First-principles data

With r2SCAN, we obtain for Hf5Pb (Cmmm) a V/N of 22 A^3/atom.

With r2SCAN, we obtain for Fe3Pt2 (P63/mmc) a magnetic moment of 2.1 Bohr magnetons per atom.

With r2SCAN+D3(BJ), we obtain for Cu3Ga3Se4Te2 (Cm) an E_form of -0.3 eV per atom.

With r2SCAN, we obtain for thorium iron silicide (ThFe₂Si₂) (I4/mmm, #139) (-3.6% uniaxial strain along [100]) a V/N of 15 A^3/atom.

Calculations on TbSF (P4/nmm, #129) with PBEsol yield a lattice parameter along the a axis of 3.754 angstrom, a lattice constant c of 6.811 angstrom, a density of 7.266 g/cm^3 and an average nearest-neighbor distance of 2.557 angstrom. Experiment gives it a = 3.81, c = 6.84 Å (PbFCl type, X-ray powder diffraction) and a density of 7.04 g/cm³ (tetragonal PbFCl type, X-ray density).

With HSE06, we obtain for Ca₂Si₃O₈ (C2/m, #12) (+1% biaxial strain in the (001) plane, other dimensions held) an average nearest-neighbor distance of 1.839 angstrom, a shortest Ca–neighbor distance in the first coordination shell of 2.262 angstrom and a longest Ca bond length in the first coordination shell of 2.494 angstrom.

Calculations on AlGeTaO₆ (P4₂nm, #102) with GW (G0W0 from r2SCAN) yield a calculated band-gap energy of 3.9 eV.

Calculations on C₁₆H₁₁N₃ (P1̄, #2) (at 4 GPa) with r2SCAN+D3(BJ) (remark: doubtful: the cell isn't fully relaxed) yield an effective mass of electrons of 3.51 m₀.

Calculations on In₄AlP₄Sb (R3m, #160) with r2SCAN yield an E_form of -0.3 eV per atom.

With PBEsol+D3, we obtain for intermetallic ZnBi₂ (P3̄m1, #164) a mean carrier speed at the Fermi energy of 8.028 10⁵ m/s.

With SevenNet-0 (machine-learned potential), we obtain for TlUF6 (R-3) a V/N of 19 A^3/atom.

With vdW-DF3-opt2, we obtain for Ru₂As₃Bi (Pm, #6) a V/N of 19 A^3/atom.

With SevenNet-l3i5 (machine-learned potential), we obtain for barium aluminum tin oxide (BaAl₂SnO₆) (P4/mmm, #123) a V/N of 11 A^3/atom.

With PET-MAD-S 1.6 (machine-learned potential), we obtain for LiCu₂SbS₄ (I4̄2m, #121) an E_form of -0.6 eV per atom.

Calculations on AZTS (Aem2, #39) with r2SCAN50 yield a calculated band-gap energy of 3.8 eV.

With r2SCAN+D3(BJ)-ATM, we obtain for C12H8N2Se4 (P-1) an effective mass of electrons of 0.53 m₀.

Calculations on silver aluminum sulfide (AgAl₂S₄) (P4̄2m, #111) with r2SCAN yield a near-Fermi-level density of states (DOS, window half-width ≈ 0.2 eV) of 0.614 states/eV per atom, a VRH shear modulus G of 15.45 GPa, a Young's modulus E in the Hill approximation of 41.64 GPa, a C11 of 63.88 GPa, a C12 of 52.85 GPa and a C13 of 29.96 GPa.

Calculations on intermetallic Ag₅Pd₃Al (Imm2, #44) (-1.2% biaxial strain in the (010) plane) with CHGNet 0.3.0 (machine-learned potential) yield a V/N of 17 A^3/atom.

Calculations on Nb2C (P-3m1) with rev-vdW-DF2 (remark: without LO-TO splitting) yield a highest optical phonon frequency at Γ of 620 1/cm.

Calculations on Zr₂Ti₂Si₃GeTe₄ (Cc, #9) with r2SCAN (remark: doubtful: it includes the strain energy of another functional's geometry) yield a ΔE vs. Fmm2 order of 3.294 meV per atom.

With PBEsol, we obtain for ScCuS2O8 (C2/m) (remark: doubtful: two programs disagree under PBEsol) an effective mass of electrons of 2.03 m₀.

Calculations on Na3Mn2BiO6 (C2) (+1.5% biaxial strain in the (001) plane) with HSE06 yield a magnetic moment of 0.0 Bohr magnetons per atom.

Calculations on SiC₂N₄ (Pn3̄m, #224) with WC (remark: doubtful) yield a directionally averaged hole effective mass (harmonic mean) of 0.843 m₀.

Calculations on francium sodium lithium selenide (Fr₂NaLiSe₂) (P4̄m2, #115) (-1.5% uniaxial strain along [100]) with r2SCAN yield a median of the energy distribution of optical transitions of 5.976 eV, a strain-induced change in total energy of 0.652 meV per atom and a σ (uniaxial, tension positive) of -0.440 GPa.